| compound | symmetry | theory | remark | result |
|---|---|---|---|---|
| Hf₄C₃As | #194 | r²SCAN | - | formation energy -1.11 eV/atom |
| Cs₄KMn₃Br₁₂ | #229 | r²SCAN+U+rVV10 | - | electrons per atom (filled shells, Br 4p) 5.6; band centre from the Fermi level (filled shells, Br 4p) -1.89 eV |
| Rb₂GdTbS₄ | #164 | HSE | 4f levels left out | computed least direct gap 3.25 eV |
| Sr2NiZn2As3 | P63/mmc | r²SCAN | - | nearest neighbours (Ni–As) 2.40 Å; nearest neighbours (Zn–As) 2.51 Å; nearest neighbours (Sr–As) 3.13 Å |
| Sc₃Zn₂Si₃ | #63 | r²SCAN | - | electrons per atom (filled shells, Sc 3d) 2.0; band centre from the Fermi level (filled shells, Sc 3d) -1.89 eV; electrons per atom (filled shells, Zn 3d) 9.9; band centre from the Fermi level (filled shells, Zn 3d) -8.01 eV; electrons per atom (filled shells, Si 3p) 3.5; band centre from the Fermi level (filled shells, Si 3p) -3.36 eV |
| C₁₂H₉ClN₂O₄S | #9 | r²SCAN+rVV10 | - | nearest neighbours (H–N) 1.02 Å; nearest neighbours (C–H) 1.08 Å; nearest neighbours (O–N) 1.22 Å; nearest neighbours (C–C) 1.38 Å; nearest neighbours (O–S) 1.44 Å; nearest neighbours (C–Cl) 1.73 Å |
| RbTlCuBr6 | P1 | r²SCAN+rVV10 | - | sizes of spin moments (with spin-orbit coupling, Cu) 0.49 μB |
| Cs₂NiPd₃F₁₂ | #12 | r²SCAN+U | - | volume 16.8 Å³/atom |
| C₅H₁₂N₂S | #15 | r²SCAN+rVV10 | - | mean Bader charge (C) 0.41 e; mean Bader charge (H) 0.05 e; mean Bader charge (N) -1.25 e; mean Bader charge (S) -0.13 e |
| Fr₂EuP₂O₇ | #15 | r²SCAN | - | electron density of states mass 0.26 m_e; effective density of conduction states at 300 K 3.3e+18 per cm³; distance to the next conduction band of its spin 0.94 eV; distance to the conduction bottom of the other spin 0.16 eV; hole density of states mass 33 m_e; effective density of valence states at 300 K 4.7e+21 per cm³ |
| SrNbIr₂Al | #119 | r²SCAN | - | mean Bader charge (Sr) 1.37 e; mean Bader charge (Nb) 1.18 e; mean Bader charge (Ir) -2.20 e; mean Bader charge (Al) 1.84 e |
| SnMo₅O₈ | #14 | r²SCAN+U | - | electron effective mass 6.50 m_e |